Calculated properties

When monoclinic Sr3MoO6 [No. 12] is calculated with DFT-PBEsol, the ΘD (elastic) is 355.7 K.
When trigonal Cd3ZnSe3Te [No. 156] is calculated with DFT-PBEsol, the ΘD (elastic) is 189.6 K.
When In4PNSb2 [Amm2] is calculated with PET-MAD-S 1.6 (machine-learned potential), the ΘD (elastic) is 220.9 K.
When SrCO3 [P21/m] is calculated with MACE-MPA-0 (machine-learned potential), the ΘD (elastic) is 362.8 K.